First-principles data

## LiGaAsI (R3m)
DFT-PBE results
bulk modulus: 32 GPa

## ZnO (F-43m)
vdW-DF results
bulk modulus: 140 GPa
observed: ZnO (zincite, P63mc): bulk modulus = 138.9 GPa (polycrystal, 298 K, isothermal, 99% dense, ultrasonic interferometry)

## cubic InP (F-43m)
DFT-PBEsol results
bulk modulus: 66 GPa
observed: bulk modulus = 72.7 GPa

## cubic perovskite BaZrO3
rigid-ion Morse (force field) results
bulk modulus: 180 GPa

## YInSc2N4 (Pmm2)
PET-MAD-S 1.6 (machine-learned potential) results
bulk modulus: 179 GPa

## SnGe5Se2Te4 (Cm)
MACE-MPA-0 (machine-learned potential) results
bulk modulus: 28 GPa

## Mg8Si3Ge (Pm-3m)
PET-OMat-S (machine-learned potential) results
bulk modulus: 62 GPa

## Na2H8AsPO10 (Pm)
SevenNet-0+D3(BJ) (machine-learned potential) results
bulk modulus: 36 GPa

## YScAl2O6 (R3)
MACE-MPA-0+D3(BJ) (machine-learned potential) results
bulk modulus: 180 GPa

## GaAl2P3 (Imm2)
GFN1-xTB (tight binding) results
bulk modulus: 66 GPa

## Ag3Cu3Sn2 (Pmm2)
MACE-MPA-0 (machine-learned potential) results
bulk modulus: 79 GPa

## HfTiCl8 (P2)
PBE+D3(BJ) results
bulk modulus: 12 GPa